## Bi2MnScO6 (space group No. 15)
DFT-r2SCAN results
site magnetic moment (max.): 3.26 μ_B
magnetization: 0.00 T
FM stabilisation energy against the most favourable competing order: -2 meV per magnetic atom